Crystal & Symmetry & System & lab value & Method & Remark & Longitudinal speed of sound in a polycrystal [km/s] & Transverse speed of sound in a polycrystal [km/s] & Elastic Debye temperature [K] \\
\hline
antiperovskite Ca₃PbO & Pm-3m, No. 221 & pressure: 1 GPa & - & PW91 & doubtful & 4.835 & 2.962 & 344.1 \\
MoRu3 & Pm-3m & - & - & PET-OMat-S (machine-learned potential) & - & 6.346 & 3.454 & 472.9 \\
inverse perovskite Ba₃PbO & - & - & - & PBE+D3(BJ) & - & 3.424 & 2.086 & 212.1 \\
Cu & Fm-3m & - & longitudinal speed of sound 5.01 km/s (approximate), transverse speed of sound 2.27 km/s (approximate), Debye temperature 343 K (fcc) & PBEsol & doubtful & 5.316 & 2.565 & 382.9 \\